Calculated properties

Q: What does GW (G0W0@r2SCAN) give for a copper-on-aluminum substitution (CuAl) (6-fold site) in sillimanite (Al$_{2}$SiO$_{5}$) [Pnma] (1 of 8 replaced)?
A: The calculated highest occupied to lowest unoccupied eigenvalue gap is 3.388 eV.

Task: estimate the DFT (PBEsol) result for a ruthenium-on-titanium substitution (RuTi) in rhombohedral barium titanium oxide (1 of 9 replaced).
Answer: calculated highest occupied to lowest unoccupied eigenvalue gap 0.000 eV

Task: estimate the r2SCAN0 result for neutral interstitial oxygen ($\mathrm{O_{i}}$) in iron(II) pyrophosphate [P2$_{1}$/c] (supercell of 44 atoms).
Answer: calculated highest occupied to lowest unoccupied eigenvalue gap 2.201 eV, total spin magnetic moment of the cell 34 μB and largest local spin magnetic moment μ$_{spin}$ 4.197 μB

Q: What does vdW-DF-C09 give for a germanium-on-phosphorus substitution (GeP) (site 2 of 4) in AlIn$_{5}$P$_{4}$Sb$_{2}$ [P1] (1 of 8 replaced)?
A: The calculated highest occupied to lowest unoccupied eigenvalue gap is 0.000 eV.

Task: estimate the DFT (r2SCAN) result for a neutral Sb-on-Ga antisite (site 4 of 6) in Ga6P4AsSb [Pm] (24-atom cell).
Answer: calculated highest occupied to lowest unoccupied eigenvalue gap 0.108 eV

Task: estimate the DFT (PBEsol) result for a 2D slab of TiS$_{2}$I$_{2}$.
Answer: calculated highest occupied to lowest unoccupied eigenvalue gap 0.768 eV

Q: What does DFT (PBEsol) give for a palladium substitutional (PdGe) (site 2 of 2) in 4H-germanium (1 of 32 replaced)?
A: The calculated highest occupied to lowest unoccupied eigenvalue gap is 0.000 eV.

Task: estimate the hybrid DFT (HSE06) result for a manganese-on-vanadium substitution ($\mathrm{Mn_{V}}$) in alpha-vanadia [Pmmn] (1 of 8 replaced).
Answer: calculated highest occupied to lowest unoccupied eigenvalue gap 2.820 eV, total spin magnetic moment of the cell 2 μB and largest local spin magnetic moment μ$_{spin}$ 1.975 μB

Q: What does WC give for ordered Cd$_{0.5}$Hg$_{0.5}$Se$_{0.25}$Te$_{0.75}$ [Pm]?
A: The calculated highest occupied to lowest unoccupied eigenvalue gap is 0.000 eV.

Q: What does HISS give for a tin-on-bismuth substitution (SnBi) in Al$_{2}$Bi$_{2}$BaO$_{7}$ [R32] (1 of 8 replaced)?
A: The calculated highest occupied to lowest unoccupied eigenvalue gap is 2.389 eV, the total spin magnetic moment of the cell is 1 μB and the largest local spin magnetic moment μ$_{spin}$ is 0.111 μB.

Task: estimate the hybrid DFT (HSE06) result for a neutral vacant chromium site (VCr) in AlCr [Fd$\bar{3}$m] (supercell of 32 atoms) (remark: doubtful: the moment doesn't fit the electron count, so bands are partly filled on this k-mesh).
Answer: calculated highest occupied to lowest unoccupied eigenvalue gap 0.000 eV, total spin magnetic moment of the cell 5 μB and largest local spin magnetic moment μ$_{spin}$ 3.499 μB

Q: What does RS-DDH give for a neutral vacant arsenic site (VAs) (8-fold site) in ordered Rb$_{0.5}$K$_{1.5}$CuAs [Pm] (supercell of 32 atoms) (remark: doubtful)?
A: The calculated highest occupied to lowest unoccupied eigenvalue gap is 0.920 eV.